DFT results

formula  space group  case  theory  remark  isotropic component of the boron-11 hyperfine interaction [MHz]  b(¹¹B) (A∥ = a + 2b) [MHz]
BN  F$\bar{4}$3m  V$_{\mathrm{B}}$, charge -2, spin 1/2, about C3v symmetry, nucleus: B with 4 N at 1.47 to 1.60 Å, 3.06 Å from the atom with the most spin, mean of 6 alike  r2SCAN on HSE06 geometries  in a test radical the isotropic part was over 25% off the all-electron value  -2.82  0.65